We ran MS-B86bl on Ta2NbW5 in Pmm2 and found that its enthalpy of formation is 0.08 eV per atom.

We ran DFT-PBEsol on ordered Ge0.5Si1.5C3 in Cm, no. 8 (at 5 GPa) and found that its lowest zone-center optical phonon frequency (negative if imaginary) is 147.3 cm^-1.

When AlAuHf in F-43m, no. 216 is calculated with DFT-PBEsol (remark: without LO-TO splitting), the top zone-centre optical mode is 262 cm^-1.

We ran PET-OMAD-S (machine-learned potential) on GaAl2BP4 in P3m1 and found that its lowest zone-center optical phonon frequency (negative if imaginary) is 70.70 cm^-1.

We ran PET-OMat-S (machine-learned potential) on MgCuNiAl in F-43m and found that its bulk elastic modulus is 109 GPa.

We ran DFT-r2SCAN on ordered ZnGa0.5Al0.5 in C2/m, no. 12 and found that its calculated E_gap is 0.00 eV.

We ran DFT-HSE06 on ZrRh2 in Fd-3m (on the lattice of ZrCo2) and found that its DOS within ~0.2 eV of E_F is 0.649 states/eV per atom.

When GeLi2N2 in I4/mmm, no. 139 is calculated with PET-OMat-S (machine-learned potential), the Hill-averaged shear modulus G_H is 14.56 GPa, the isotropic Young's modulus in the Voigt–Reuss–Hill (VRH) scheme is 39.35 GPa, the C11 is 72.14 GPa, the C12 is 8.70 GPa, the C13 is 33.44 GPa and the C33 is 139.7 GPa.